| Crystal | Symmetry | Theory | Remark | Enthalpy of formation [eV/atom] |
|---|---|---|---|---|
| WReS2Te2 | #187 | PBE+D3(BJ) | - | -0.34 |
| Hf2ZrTi2N5 | #8 | rev-vdW-DF2 | doubtful: it includes the strain energy of another functional's geometry | -2.00 |
| Sr2RuSnO6 | #123 | MACE-MPA-0 (machine-learned potential) | not the ground state | -2.09 |
| TiTaGe2 | #166 | r2SCAN meta-GGA | doubtful: it includes the strain energy of another functional's geometry | -0.25 |